Compound, Symmetry, Case, Functional, Result
HfSnSe₄ (hafnium tin selenide), -, atomically thin sheet, DFT-PBEsol, mean distance to the nearest neighbour 2.675 Å; height between the outermost atoms 3.177 Å; lattice constant a 3.714 Å; lattice constant b 6.635 Å; mean distance from the Hf site to its 6 nearest neighbours 2.671 Å
Sr3CoIrO6, R-3c, "+4.5% biaxial strain in the (0001) plane, other dimensions held", DFT-PBEsol, mean distance to the nearest neighbour 2.180 Å; shortest distance from O to its first shell of neighbours 2.039 Å; longest distance from O to its first shell of neighbours 2.177 Å
hexagonal YAgO₂ (yttrium silver oxide), P6₃/mmc, "+3.6% biaxial strain in (0001), no Poisson relaxation", DFT-PBE, mean distance to the nearest neighbour 2.159 Å; shortest distance from Y to its first shell of neighbours 2.344 Å; longest distance from Y to its first shell of neighbours 2.344 Å
monoclinic Ru-Pt-Ni compound Ru₅Pt₃Ni₂, P2/m, in the Fe₅Pt₃Ni₂ lattice, DFT (LDA), mean distance to the nearest neighbour 2.474 Å; mean distance from the Ru site to its 12 nearest neighbours 2.577 Å
trigonal MgHgZnS₃ (magnesium mercury zinc sulfide), P3m1, "-2.4% biaxial strain in (0001), no Poisson relaxation", DFT-PBEsol, mean distance to the nearest neighbour 2.365 Å; shortest distance from Mg to its first shell of neighbours 2.394 Å; longest distance from Mg to its first shell of neighbours 2.397 Å
SrSb2O6, P-31m, on the lattice of CaSb2O6, DFT-PBEsol, mean distance to the nearest neighbour 2.039 Å; mean distance from the Sr site to its 6 nearest neighbours 2.439 Å
tetragonal yttrium niobate (YNbO₄), P4̄m2, in the ScNbO₄ lattice, DFT-PBEsol, mean distance to the nearest neighbour 2.078 Å; mean distance from the Y site to its 4 nearest neighbours 2.145 Å
tetragonal divanadium nitride (V₂N), I4₁/amd, +1.12% [110]/[001] shear strain, DFT-PBEsol, mean distance to the nearest neighbour 1.928 Å; shortest distance from N to its first shell of neighbours 1.928 Å; longest distance from N to its first shell of neighbours 1.985 Å
trigonal VSnS₄ (vanadium tin sulfide), P3m1, in the VSnSe₄ lattice, PBE+D3(BJ), mean distance to the nearest neighbour 2.515 Å; mean distance from the S site to its 3 nearest neighbours 2.516 Å
ZrSnTe4, -, "sheet, +2% biaxial strain in its plane", DFT-PBE, mean distance to the nearest neighbour 2.937 Å; height between the outermost atoms 3.506 Å; shortest distance from Zr to its first shell of neighbours 2.922 Å; longest distance from Zr to its first shell of neighbours 2.936 Å
monoclinic Ga₃AlP₂As₂, Pm, "+1.6% biaxial strain in (001), no Poisson relaxation", DFT-PBE, mean distance to the nearest neighbour 2.426 Å; shortest distance from P to its first shell of neighbours 2.397 Å; longest distance from P to its first shell of neighbours 2.443 Å
trigonal InGaNAs, P3m1, "+3.6% strain along [11̄00], no Poisson relaxation", DFT-PBEsol, mean distance to the nearest neighbour 2.248 Å; shortest distance from As to its first shell of neighbours 2.541 Å; longest distance from As to its first shell of neighbours 2.565 Å
copper iodide (CuI), -, "atomically thin sheet, uniaxially strained in-plane by +1.5%, normal to a shortest lattice vector", DFT-PBE, mean distance to the nearest neighbour 2.674 Å; height between the outermost atoms 3.392 Å; shortest distance from I to its first shell of neighbours 2.674 Å; longest distance from I to its first shell of neighbours 2.688 Å; transverse strain in the plane 0.109 %
cubic Cs₂AuInBr₆ (cesium gold indium bromide), Fm3̄m, in the Cs₂AgInBr₆ lattice, DFT-PBE, mean distance to the nearest neighbour 3.030 Å; mean distance from the Au site to its 6 nearest neighbours 2.811 Å
orthorhombic Mg₃FeSi₂O₈, Pmc2₁, "+2.25% strain along [010], no Poisson relaxation", DFT-r2SCAN, mean distance to the nearest neighbour 1.762 Å; shortest distance from Mg to its first shell of neighbours 2.063 Å; longest distance from Mg to its first shell of neighbours 2.227 Å
cubic Nb-Ag compound Nb₃Ag, Pm3̄m, in the Zr₃Ag lattice, DFT-PBEsol, mean distance to the nearest neighbour 3.071 Å; mean distance from the Nb site to its 12 nearest neighbours 3.071 Å
rhombohedral SnGeSe₂, R3̄m, +1.8% [112̄0]/[11̄00] shear strain, DFT-PBE, mean distance to the nearest neighbour 2.878 Å; shortest distance from Sn to its first shell of neighbours 2.985 Å; longest distance from Sn to its first shell of neighbours 3.013 Å
monoclinic Ba-Sr-Pb compound BaSr₃Pb₄, Cm, "+1% biaxial strain in (001), no Poisson relaxation", DFT-PBE, mean distance to the nearest neighbour 3.367 Å; shortest distance from Pb to its first shell of neighbours 3.160 Å; longest distance from Pb to its first shell of neighbours 3.875 Å
trigonal Mg₃Zn₃SSe₅, P3m1, in the Cd₃Zn₃SSe₅ lattice, DFT-PBEsol, mean distance to the nearest neighbour 2.491 Å; mean distance from the Mg site to its 4 nearest neighbours 2.572 Å
Ga4Al2N3P3, Cm, "-4.5% biaxial strain in the (100) plane, other dimensions held", DFT-PBEsol, mean distance to the nearest neighbour 2.011 Å; shortest distance from Ga to its first shell of neighbours 1.941 Å; longest distance from Ga to its first shell of neighbours 2.296 Å
monoclinic Hf-Zr-Cu compound HfZr₃Cu₂, P2/m, +1.5% [001]/[010] shear strain, DFT-PBE, mean distance to the nearest neighbour 2.838 Å; shortest distance from Cu to its first shell of neighbours 2.824 Å; longest distance from Cu to its first shell of neighbours 3.243 Å
tetragonal Mg-Zr-Ru-In compound MgZrRuIn, P4mm, "+3% strain along [110], no Poisson relaxation", DFT-PBEsol, mean distance to the nearest neighbour 2.804 Å; shortest distance from Ru to its first shell of neighbours 2.693 Å; longest distance from Ru to its first shell of neighbours 2.866 Å
orthorhombic FeTeSe, Pmn2₁, "+1.5% strain along [010], no Poisson relaxation", DFT-PBEsol, mean distance to the nearest neighbour 2.420 Å; shortest distance from Fe to its first shell of neighbours 2.388 Å; longest distance from Fe to its first shell of neighbours 2.491 Å
WC-type NbN, P-6m2, +3.6% shear strain between [1-100] and [11-20], DFT-PBEsol, mean distance to the nearest neighbour 2.202 Å; shortest distance from N to its first shell of neighbours 2.202 Å; longest distance from N to its first shell of neighbours 2.230 Å
half-Heusler HoAuSn, -, "+3% biaxial strain in (001), no Poisson relaxation", DFT-PBEsol, mean distance to the nearest neighbour 2.946 Å; shortest distance from Sn to its first shell of neighbours 2.946 Å; longest distance from Sn to its first shell of neighbours 2.946 Å
PtPdSi, P3m1, on the lattice of PtNiSi, DFT-PBE, mean distance to the nearest neighbour 2.380 Å; mean distance from the Pd site to its first shell of neighbours 2.693 Å
ZrNbP, Pnma, "+2.4% biaxial strain in the (001) plane, other dimensions held", DFT-PBEsol, mean distance to the nearest neighbour 2.626 Å; shortest distance from Nb to its first shell of neighbours 2.558 Å; longest distance from Nb to its first shell of neighbours 2.816 Å
Zr2S3Se, -, sheet, DFT-PBEsol, mean distance to the nearest neighbour 2.562 Å; height between the outermost atoms 3.066 Å; lattice constant a 3.657 Å; lattice constant b 6.323 Å; mean distance from the Zr site to its 6 nearest neighbours 2.579 Å
orthorhombic Co₄HfZrSi₄ (cobalt hafnium zirconium silicide), Cmmm, +6.75% [001]/[100] shear strain, DFT-PBEsol, mean distance to the nearest neighbour 2.328 Å; shortest distance from Hf to its first shell of neighbours 2.861 Å; longest distance from Hf to its first shell of neighbours 3.098 Å
Rb2Ag2SiGeO6, C2, on the lattice of K2Ag2SiGeO6, DFT-PBEsol, mean distance to the nearest neighbour 1.935 Å; mean distance from the Rb site to its first shell of neighbours 2.765 Å
InGaO₂ (indium gallium oxide), -, atomically thin sheet, DFT-PBEsol, mean distance to the nearest neighbour 2.025 Å; height between the outermost atoms 4.216 Å; lattice constant a 3.225 Å; mean distance from the O site to its 3 nearest neighbours 2.025 Å
monoclinic Ge₅SiN₈, Pm, "+2% strain along [001], no Poisson relaxation", DFT-PBE, mean distance to the nearest neighbour 1.830 Å; shortest distance from Ge to its first shell of neighbours 1.842 Å; longest distance from Ge to its first shell of neighbours 1.907 Å